compound; symmetry; case; functional; formation energy [eV/atom]
YMnSiO5; C2/c; -; r2SCAN; -3.05
Ba4CuO4; R-3m; -; r2SCAN; -2.23
ZrNiCu; Cmcm; no spin; r2SCAN; -0.29
Li2Cu2O3; C2; -; r2SCAN+U; -1.34
Ga3S7; Pc; -; r2SCAN+rVV10; -0.59
hexagonal FeInO3; P6_3/mmc; -; r2SCANh; -1.83
Cu2TiO4F2; C2/c; treated as non-magnetic; r2SCAN; -1.75
MgAlSb; P3m1; -; r2SCAN+rVV10; -0.27
MnAu2Sn3; C222_1; -; r2SCAN; -0.09
TcAu2Tl5; P2_1/m; -; r2SCAN; 0.02
HfWRu; F-43m; -; r2SCAN; 0.28
TiW6Fe; R-3m; -; r2SCAN; 0.03
Li3Ag2Al5S10; Pna2_1; -; r2SCANh; -1.28
SnSi5; P3m1; -; r2SCAN; 0.05
Cu2FeF6; C2/c; -; HSE06; -2.06
LaInSe3; Cmcm; -; r2SCAN+rVV10; -1.52
Ti2FeCoSi; C2/m; -; r2SCAN; -0.50
TiSeF8; P4_1; -; r2SCAN+rVV10; -2.71
Mn3IrBe; P4mm; -; r2SCAN; 0.41
PdCrSe3; P2_1/m; -; r2SCAN+rVV10; -0.52
SrMo2O4; P4/mmm; -; r2SCAN+rVV10; -2.37
HgW4O12; Im-3m; -; r2SCAN; -2.04
Fe3GaO6; R-3; -; r2SCAN+U; -1.80
Ta4B3; Pmmn; -; r2SCAN; -0.76